reaction Mo((CH3)3CN)2(N(CH3)2)2* → Mo((CH3)3CN)2(N(CH3)2)* + N(CH3)2* on Mo(110) precovered with 4.6 NH per nm², simulation cell of 1.75 nm² in the surface plane
functional: optB88-vdW//rev-vdW-DF2
remark: the same calculation in rev-vdW-DF2 missed its lab check on clean surfaces' barriers
transition-state energy relative to the adsorbed reactant: 0.34 eV
E_TS relative to the gas-phase reactant: -3.23 eV
transition-state energy relative to that on the clean surface, both referenced to the gas phase: 0.78 eV

surface reaction HCHO_ads → HCO_ads + H_ads on Al3Sc(111), Al/Sc termination
functional: rev-vdW-DF2
remark: this method missed its lab check
transition-state energy relative to the adsorbed reactant: 0.92 eV
E_TS relative to the gas-phase reactant: -1.28 eV

decomposition of surface-bound SiH2Cl to surface-bound SiH2 and chlorine adatom on Ir(111)
functional: rev-vdW-DF2
remark: this method missed its lab check; further bonds break past the saddle
transition-state energy relative to the adsorbed reactant: 0.35 eV

SiClF2* → SiF2* + Cl* on the Si-terminated C54-TiSi2(111) surface
functional: r2SCAN+rVV10//rev-vdW-DF2
remark: the same calculation in rev-vdW-DF2 missed its lab check; the saddle has no imaginary mode on a rigid slab
transition-state energy relative to the adsorbed reactant: 0.32 eV

the reaction CH3CCH* → CH3CC* + H* on Si-terminated MnP-type RhSi(011) (axes b < a < c)
functional: RPBE//rev-vdW-DF2
transition-state energy relative to the adsorbed reactant: 1.28 eV
E_TS relative to the gas-phase reactant: -0.02 eV

decomposition of surface-bound CH3CH2CHC to surface-bound CH2CH2CHC and hydrogen adatom on Ru(0001)
functional: optB88-vdW//rev-vdW-DF2
remark: the same calculation in rev-vdW-DF2 missed its lab check
transition-state energy relative to the adsorbed reactant: 0.75 eV

reaction Ta(N(CH3)2)5(NH2)* → Ta(N(CH3)2)4(NH2)* + N(CH3)2* on N-terminated ε-TaN(10-11)
functional: rev-vdW-DF2
remark: this method missed its lab check
transition-state energy relative to the adsorbed reactant: 0.22 eV

reaction MoH(Cp)* → Mo(Cp)* + H* on Si-terminated hexagonal MoSi2(10-11)
functional: rev-vdW-DF2
remark: this method missed its lab check
transition-state energy relative to the adsorbed reactant: 0.71 eV

surface reaction CHOH_ads → COH_ads + H_ads on Ti5Si3(0001), Si/Ti termination
functional: optB88-vdW//rev-vdW-DF2
remark: the same calculation in rev-vdW-DF2 missed its lab check; the program warned about an electronic state; the saddle is mainly another motion than the bond's breaking
transition-state energy relative to the adsorbed reactant: 0.89 eV

elementary step CH3N(CH3)NH* → N(CH3)2* + NH* on TiN(100) with mixed N/Ti termination
functional: optB88-vdW//rev-vdW-DF2
remark: the same calculation in rev-vdW-DF2 missed its lab check
transition-state energy relative to the adsorbed reactant: 0.87 eV

surface dissociation of adsorbed B2 to 2 adsorbed B atoms on the silicon-terminated (10-12) facet of NbSi2
functional: optB88-vdW//rev-vdW-DF2
remark: the same calculation in rev-vdW-DF2 missed its lab check; the surface itself rearranges; a lower path, on which other bonds change too, may exist
transition-state energy relative to the adsorbed reactant: 0.93 eV

dissociation of TiCl4* into TiCl3* and Cl* on the Si-terminated TiSi(210) surface (lattice parameters b < c < a)
functional: RPBE//rev-vdW-DF2
transition-state energy relative to the adsorbed reactant: 0.31 eV
E_TS relative to the gas-phase reactant: -0.48 eV